Calculated properties

Compound & Space group & Method & Result \\
\hline
potassium tetraperoxotantalate(V) & I$\bar{4}$2m, No. 121 & r2SCAN meta-GGA & electron mass m* in the basal (ab) plane 2.9 m₀; c-axis electron effective mass 0.97 m₀ \\
Cs$_{3}$PbHg$_{2}$Cl$_{9}$ & P$\bar{3}$m1, No. 164 & r²SCAN+rVV10 & electron mass m* in the basal (ab) plane 0.27 m₀; c-axis electron effective mass 0.21 m₀ \\
RbSmSe$_{2}$ & R$\bar{3}$m, No. 166 & r²SCAN+rVV10 & electron mass m* in the basal (ab) plane 0.46 m₀; c-axis electron effective mass 0.70 m₀ \\
KLiTe & P4/nmm, No. 129 & r²SCAN+rVV10 & electron mass m* in the basal (ab) plane 0.30 m₀; c-axis electron effective mass 0.24 m₀ \\
CCPSe & C2, No. 5 & r²SCAN+rVV10 & conduction-band effective mass 8° off the bc-plane normal 1.3 m₀; electron m* (∥ b) 1.5 m₀; m$_{e}$* at 8° from c 1.7 m₀ \\
PbCePa$_{2}$O$_{8}$ & I$\bar{4}$m2, No. 119 & r2SCAN meta-GGA & electron mass m* in the basal (ab) plane 13 m₀; c-axis electron effective mass 12 m₀ \\
BaH$_{2}$At & Fmmm, No. 69 & r²SCAN+rVV10 & effective mass of electrons along the crystallographic a axis 0.42 m₀; electron m* (∥ b) 0.43 m₀; c-axis electron effective mass 11 m₀ \\
Na$_{4}$SmDy$_{3}$S$_{8}$ & R$\bar{3}$m, No. 166 & r2SCAN meta-GGA & electron mass m* in the basal (ab) plane 0.53 m₀; c-axis electron effective mass 0.76 m₀ \\
Ca2HfO4 & Pbca & r2SCAN meta-GGA & electron m* (∥ b) 0.61 m₀; effective mass of electrons along the crystallographic a axis 1.2 m₀; c-axis electron effective mass 1.5 m₀ \\
LiAgThSe$_{3}$ & Cmcm, No. 63 & r²SCAN+rVV10 & effective mass of electrons along the crystallographic a axis 0.76 m₀; electron m* (∥ b) 1.0 m₀; c-axis electron effective mass 3.2 m₀ \\
zirconium phosphate sulfate & Pc, No. 7 & r2SCAN meta-GGA & electron effective mass in a direction tilted 16 degrees from the perpendicular to the ab plane 8.9 m₀; m$_{e}$* at 16° from a 13 m₀; electron m* (∥ b) 20 m₀ \\
C$_{28}$H$_{26}$Cu$_{2}$N$_{6}$S$_{4}$ & P$\bar{1}$, No. 2 & r²SCAN+rVV10 & electron effective mass at 6° from [1$\bar{1}$0] 7.0 m₀; conduction-band effective mass along the [110] axis 13 m₀ \\
C13H24OS2 & P21 & r²SCAN+rVV10 & electron m* (∥ b) 1.5 m₀; effective mass of electrons along the crystallographic a axis 3.6 m₀ \\
CdSb-type zinc monoarsenide & - & r2SCAN meta-GGA & effective mass of electrons along the crystallographic a axis 0.20 m₀; c-axis electron effective mass 0.21 m₀; electron m* (∥ b) 0.21 m₀ \\
C4N4S4Cl2 & Pbca & r²SCAN+rVV10 & c-axis electron effective mass 1.2 m₀; electron m* (∥ b) 1.7 m₀; effective mass of electrons along the crystallographic a axis 7.6 m₀ \\
Na4ThSe4 & C2/m & r²SCAN+rVV10 & electron m* (∥ b) 0.57 m₀; effective mass of electrons along the crystallographic a axis 1.6 m₀ \\